Calculated properties

Task: estimate the r2SCAN result for MgNbB4 (space group #51).
Answer: volume 9.2 Å3/atom

Task: estimate the r2SCAN result for BaZrTeO6 (space group #149).
Answer: volumetric mass density 5.14 g cm⁻³, decomposition energy (negative if stable) 14 meV per atom and atomization energy per atom 5.54 eV atom⁻¹

Task: estimate the r2SCAN+DMFT at 600 K with no U on the anions result for VWO4 (space group #13) (double counting: following, bands: r2scan, kelvin: 600, wavelength: 633).
Answer: PM-phase bandgap Eg in the DMFT calculation of optical spectra 1.5 eV, R(633 nm) from DMFT 22 %, DMFT absorption coefficient at 633 nm 4.4 per μm, photon energy at which an insulator's DMFT absorption coefficient reaches 5 μm⁻¹ 2.0 eV and α_sol (200 nm insulator film, DMFT) 41 %

Q: What does r2SCAN give for the (11-20) face of Sc3CoRu3In (space group #166)?
A: The γ_surf is 1.87 J/m².

Q: What does HSE06 give for AgAsSe2 (space group #148)?
A: The calculated minimum direct band gap is 1.76 eV.
In the lab, AgAsSe2 (rocksalt (B1), Fm-3m) shows a band gap of 0.9 eV.

Task: estimate the PBEsol result for Zr3Os2AuSb3 (space group Imm2).
Answer: ΔEf -0.55 eV atom⁻¹

Q: What does r2SCAN+rVV10, at 0 K, by one route give for Cu2InSbS4 (space group #8)?
A: The Psp is 29.4 μC cm⁻².

Task: estimate the r2SCAN result for vacancy-ordered double perovskite cesium hexachlorostannate (space group #225).
Answer: bulk modulus B 12 GPa

Task: estimate the r2SCAN result for Mg4HgCd3Zn4As8 (space group #80) (temperature: 300).
Answer: c-axis κ_lat at 300 K from first-principles Boltzmann transport (r²SCAN) 0.42 W m-1 K-1

Q: What does r2SCAN+rVV10 give for PbPtSe3 (space group #148)?
A: The net spin moment is 0.00 μ_B/atom.

Q: What does r2SCAN+rVV10 give for CdPtTe2Cl2 (space group #164)?
A: The bulk modulus B is 29 GPa.

Task: estimate the r2SCAN+rVV10 result for HgCdZn (space group #107).
Answer: volume 19.8 Å3/atom